compound, symmetry, functional, result
elpasolite Rb2NaYF6, Fm-3m, r2SCAN, main component Vzz of the EFG tensor at Rb 0.00 ×10²¹ V/m²; main component Vzz of the EFG tensor at Na 0.00 ×10²¹ V/m²; main component Vzz of the EFG tensor at Y 0.00 ×10²¹ V/m²; main component Vzz of the EFG tensor at F 0.20 ×10²¹ V/m²; (Vxx − Vyy)/Vzz at the F site 0.00
CsGaAsH, P3m1, r2SCAN+rVV10, main component Vzz of the EFG tensor at H 0.90 ×10²¹ V/m²; (Vxx − Vyy)/Vzz at the H site 0.00; size of the H NMR quadrupolar coupling CQ 0.062 MHz; maximum hydrogen nuclear quadrupole resonance (NQR) frequency 0.047 MHz
Mg6IrIn2, P-62m, r2SCAN, main component Vzz of the EFG tensor at In 12.4 ×10²¹ V/m²; (Vxx − Vyy)/Vzz at the In site 0.00; size of the In NMR quadrupolar coupling CQ 231 MHz; maximum indium nuclear quadrupole resonance (NQR) frequency 38.4 MHz
Pt2CuB, Cmcm, r2SCAN, main component Vzz of the EFG tensor at Cu 3.54 ×10²¹ V/m²; (Vxx − Vyy)/Vzz at the Cu site 0.02; size of the Cu NMR quadrupolar coupling CQ 18.8 MHz; maximum copper nuclear quadrupole resonance (NQR) frequency 9.42 MHz; main component Vzz of the EFG tensor at B 0.16 ×10²¹ V/m²; (Vxx − Vyy)/Vzz at the B site 0.33
SrCoRuP2, I-4m2, r2SCAN, main component Vzz of the EFG tensor at P 1.35 ×10²¹ V/m²; (Vxx − Vyy)/Vzz at the P site 0.94
Hf6CuBi2, P-62m, r2SCAN, main component Vzz of the EFG tensor at Cu -2.40 ×10²¹ V/m²; (Vxx − Vyy)/Vzz at the Cu site 0.00; size of the Cu NMR quadrupolar coupling CQ 12.8 MHz; maximum copper nuclear quadrupole resonance (NQR) frequency 6.38 MHz; main component Vzz of the EFG tensor at Bi 2.71 ×10²¹ V/m²; (Vxx − Vyy)/Vzz at the Bi site 0.00
Cs2SiOSe2, C2/m, r2SCAN+rVV10, main component Vzz of the EFG tensor at Si 2.97 ×10²¹ V/m²; (Vxx − Vyy)/Vzz at the Si site 0.30; main component Vzz of the EFG tensor at O 6.53 ×10²¹ V/m²; (Vxx − Vyy)/Vzz at the O site 0.84; size of the O NMR quadrupolar coupling CQ 4.04 MHz; maximum oxygen nuclear quadrupole resonance (NQR) frequency 1.10 MHz
C4H7LiO2, P21/c, r2SCAN+rVV10, main component Vzz of the EFG tensor at Li 0.074 ×10²¹ V/m²; (Vxx − Vyy)/Vzz at the Li site 0.45; size of the Li NMR quadrupolar coupling CQ 0.072 MHz; maximum lithium nuclear quadrupole resonance (NQR) frequency 0.037 MHz
CsRb2PdF5, P4/mbm, r2SCAN, main component Vzz of the EFG tensor at Cs -5.91 ×10²¹ V/m²; (Vxx − Vyy)/Vzz at the Cs site 0.00; size of the Cs NMR quadrupolar coupling CQ 0.490 MHz; maximum cesium nuclear quadrupole resonance (NQR) frequency 0.105 MHz; main component Vzz of the EFG tensor at Rb -5.07 ×10²¹ V/m²; (Vxx − Vyy)/Vzz at the Rb site 0.43
LaNiRhSnP, P4/nmm, r2SCAN, main component Vzz of the EFG tensor at La 8.26 ×10²¹ V/m²; (Vxx − Vyy)/Vzz at the La site 0.00; size of the La NMR quadrupolar coupling CQ 41.1 MHz; maximum lanthanum nuclear quadrupole resonance (NQR) frequency 8.81 MHz; main component Vzz of the EFG tensor at Ni 1.21 ×10²¹ V/m²; (Vxx − Vyy)/Vzz at the Ni site 0.00
Ti6CoNi, I4/mmm, r2SCAN, main component Vzz of the EFG tensor at Co -3.02 ×10²¹ V/m²; (Vxx − Vyy)/Vzz at the Co site 0.00; size of the Co NMR quadrupolar coupling CQ 30.6 MHz; maximum cobalt nuclear quadrupole resonance (NQR) frequency 6.57 MHz; main component Vzz of the EFG tensor at Ni 0.45 ×10²¹ V/m²; (Vxx − Vyy)/Vzz at the Ni site 0.00
Ca2CrTaO6, P21/m, r2SCAN+U, main component Vzz of the EFG tensor at Cr -3.00 ×10²¹ V/m²; (Vxx − Vyy)/Vzz at the Cr site 0.09; size of the Cr NMR quadrupolar coupling CQ 10.9 MHz; maximum chromium nuclear quadrupole resonance (NQR) frequency 5.45 MHz; main component Vzz of the EFG tensor at Ta 15.7 ×10²¹ V/m²; (Vxx − Vyy)/Vzz at the Ta site 0.14
Sc2FeAl3, R-3m, r2SCAN, main component Vzz of the EFG tensor at Sc 1.02 ×10²¹ V/m²; (Vxx − Vyy)/Vzz at the Sc site 0.00; size of the Sc NMR quadrupolar coupling CQ 5.41 MHz; maximum scandium nuclear quadrupole resonance (NQR) frequency 1.16 MHz; main component Vzz of the EFG tensor at Fe 0.22 ×10²¹ V/m²; (Vxx − Vyy)/Vzz at the Fe site 0.00
RbTlSe, P3m1, r2SCAN+rVV10, main component Vzz of the EFG tensor at Rb -0.79 ×10²¹ V/m²; (Vxx − Vyy)/Vzz at the Rb site 0.00; size of the Rb NMR quadrupolar coupling CQ 2.55 MHz; maximum rubidium nuclear quadrupole resonance (NQR) frequency 1.27 MHz; main component Vzz of the EFG tensor at Tl -9.48 ×10²¹ V/m²; (Vxx − Vyy)/Vzz at the Tl site 0.00
BaSrCa2Pt, P4/mmm, r2SCAN, main component Vzz of the EFG tensor at Ba -9.24 ×10²¹ V/m²; (Vxx − Vyy)/Vzz at the Ba site 0.00; size of the Ba NMR quadrupolar coupling CQ 52.7 MHz; maximum barium nuclear quadrupole resonance (NQR) frequency 26.4 MHz; main component Vzz of the EFG tensor at Sr -1.11 ×10²¹ V/m²; (Vxx − Vyy)/Vzz at the Sr site 0.00
C22H24O4S2, P-1, r2SCAN+rVV10, main component Vzz of the EFG tensor at S -27.2 ×10²¹ V/m²; (Vxx − Vyy)/Vzz at the S site 0.61; size of the S NMR quadrupolar coupling CQ 45.6 MHz; maximum sulfur nuclear quadrupole resonance (NQR) frequency 24.2 MHz
Sr3UO6, P21/c, r2SCAN, main component Vzz of the EFG tensor at U 15.2 ×10²¹ V/m²; (Vxx − Vyy)/Vzz at the U site 0.62
K6Na14MgTl18, Pm-3, r2SCAN, main component Vzz of the EFG tensor at K -1.92 ×10²¹ V/m²; (Vxx − Vyy)/Vzz at the K site 0.21; size of the K NMR quadrupolar coupling CQ 2.79 MHz; maximum potassium nuclear quadrupole resonance (NQR) frequency 1.41 MHz; main component Vzz of the EFG tensor at Mg 0.00 ×10²¹ V/m²
Ni4Pt3Zn, Pmma, r2SCAN, main component Vzz of the EFG tensor at Zn 2.45 ×10²¹ V/m²; (Vxx − Vyy)/Vzz at the Zn site 0.01; size of the Zn NMR quadrupolar coupling CQ 7.24 MHz; maximum zinc nuclear quadrupole resonance (NQR) frequency 2.17 MHz
TiVGaN, P-3m1, r2SCAN, main component Vzz of the EFG tensor at Ti 1.23 ×10²¹ V/m²; (Vxx − Vyy)/Vzz at the Ti site 0.00; size of the Ti NMR quadrupolar coupling CQ 7.33 MHz; maximum titanium nuclear quadrupole resonance (NQR) frequency 1.57 MHz; main component Vzz of the EFG tensor at V -0.87 ×10²¹ V/m²; (Vxx − Vyy)/Vzz at the V site 0.00
GaSnO2Cl, P21/m, r2SCAN+rVV10, main component Vzz of the EFG tensor at Ga -4.16 ×10²¹ V/m²; (Vxx − Vyy)/Vzz at the Ga site 0.86; size of the Ga NMR quadrupolar coupling CQ 17.2 MHz; maximum gallium nuclear quadrupole resonance (NQR) frequency 9.61 MHz; main component Vzz of the EFG tensor at Sn -18.6 ×10²¹ V/m²; (Vxx − Vyy)/Vzz at the Sn site 0.30
KTlCaBr6, P-31c, r2SCAN+rVV10, main component Vzz of the EFG tensor at K -0.127 ×10²¹ V/m²; (Vxx − Vyy)/Vzz at the K site 0.00; size of the K NMR quadrupolar coupling CQ 0.186 MHz; maximum potassium nuclear quadrupole resonance (NQR) frequency 0.093 MHz; main component Vzz of the EFG tensor at Tl -1.18 ×10²¹ V/m²; (Vxx − Vyy)/Vzz at the Tl site 0.00
AgCr2Te4, Fd-3m, r2SCAN+rVV10, main component Vzz of the EFG tensor at Ag 0.00 ×10²¹ V/m²; main component Vzz of the EFG tensor at Cr -0.43 ×10²¹ V/m²; (Vxx − Vyy)/Vzz at the Cr site 0.00; size of the Cr NMR quadrupolar coupling CQ 1.56 MHz; maximum chromium nuclear quadrupole resonance (NQR) frequency 0.779 MHz; main component Vzz of the EFG tensor at Te 5.03 ×10²¹ V/m²
AgSbSe2, C2/c, r2SCAN+rVV10, main component Vzz of the EFG tensor at Ag -11.5 ×10²¹ V/m²; (Vxx − Vyy)/Vzz at the Ag site 0.61; main component Vzz of the EFG tensor at Sb -11.3 ×10²¹ V/m²; (Vxx − Vyy)/Vzz at the Sb site 0.48; size of the Sb NMR quadrupolar coupling CQ 149 MHz; maximum antimony nuclear quadrupole resonance (NQR) frequency 42.9 MHz
Pb3O2(SO4), P21/m, r2SCAN+rVV10, main component Vzz of the EFG tensor at S -1.29 ×10²¹ V/m²; (Vxx − Vyy)/Vzz at the S site 0.44; size of the S NMR quadrupolar coupling CQ 2.16 MHz; maximum sulfur nuclear quadrupole resonance (NQR) frequency 1.11 MHz
PuCl3, P63/m, r2SCAN+U, main component Vzz of the EFG tensor at Cl -5.16 ×10²¹ V/m²; (Vxx − Vyy)/Vzz at the Cl site 0.56; size of the Cl NMR quadrupolar coupling CQ 10.2 MHz; maximum chlorine nuclear quadrupole resonance (NQR) frequency 5.36 MHz
LaZn3Sb3, P63/mmc, r2SCAN+rVV10, main component Vzz of the EFG tensor at La 4.12 ×10²¹ V/m²; (Vxx − Vyy)/Vzz at the La site 0.00; size of the La NMR quadrupolar coupling CQ 20.5 MHz; maximum lanthanum nuclear quadrupole resonance (NQR) frequency 4.39 MHz
Y2RuIr3P4, P-4m2, r2SCAN, main component Vzz of the EFG tensor at Y -0.35 ×10²¹ V/m²; (Vxx − Vyy)/Vzz at the Y site 0.54; main component Vzz of the EFG tensor at Ru -4.92 ×10²¹ V/m²; (Vxx − Vyy)/Vzz at the Ru site 0.00; size of the Ru NMR quadrupolar coupling CQ 54.7 MHz; maximum ruthenium nuclear quadrupole resonance (NQR) frequency 16.4 MHz
VNi15Sn4, P4/mmm, r2SCAN, main component Vzz of the EFG tensor at V 1.40 ×10²¹ V/m²; (Vxx − Vyy)/Vzz at the V site 0.00; size of the V NMR quadrupolar coupling CQ 1.76 MHz; maximum vanadium nuclear quadrupole resonance (NQR) frequency 0.378 MHz
Ba4Au2N, P21/m, r2SCAN, main component Vzz of the EFG tensor at N 0.48 ×10²¹ V/m²; (Vxx − Vyy)/Vzz at the N site 0.57; size of the N NMR quadrupolar coupling CQ 0.235 MHz; maximum nitrogen nuclear quadrupole resonance (NQR) frequency 0.210 MHz
ordered Na0.5Li0.5ScF4, Cmmm, r2SCAN, main component Vzz of the EFG tensor at Na -0.84 ×10²¹ V/m²; (Vxx − Vyy)/Vzz at the Na site 0.26; size of the Na NMR quadrupolar coupling CQ 2.11 MHz; maximum sodium nuclear quadrupole resonance (NQR) frequency 1.06 MHz; main component Vzz of the EFG tensor at Li 0.102 ×10²¹ V/m²; (Vxx − Vyy)/Vzz at the Li site 0.03
NbVNi4, C2/m, r2SCAN, main component Vzz of the EFG tensor at Nb 5.92 ×10²¹ V/m²; (Vxx − Vyy)/Vzz at the Nb site 0.42; size of the Nb NMR quadrupolar coupling CQ 45.8 MHz; maximum niobium nuclear quadrupole resonance (NQR) frequency 7.52 MHz; main component Vzz of the EFG tensor at V -1.25 ×10²¹ V/m²; (Vxx − Vyy)/Vzz at the V site 0.52